Computed values

| Crystal | Space group | System | Theory | Result |
|---|---|---|---|---|
| CaIrSiSn | Cmc21 | at 2 GPa | DFT (r2SCAN) | lattice parameter a 4.090 angstrom; lattice parameter b 11.53 angstrom; c 6.915 angstrom; theoretical density 7.720 g/cm^3; mean nearest-neighbour (NN) spacing 2.645 angstrom; mean bond length between the Si site and its 10 nearest neighbours 2.916 angstrom |
| AlAg3Cu4 | Pmm2 | - | PET-OMat-S (machine-learned potential) | isotropic shear modulus μ (Hill approximation) 25.66 GPa; isotropic Young's modulus in the Voigt–Reuss–Hill (VRH) scheme 71.58 GPa; Poisson's ratio (Voigt–Reuss–Hill average) 0.395; polycrystalline longitudinal elastic wave velocity v_l 4.117 km s⁻¹; S-wave velocity of the polycrystalline material 1.718 km s⁻¹; Debye temperature from elastic constants 237.6 K |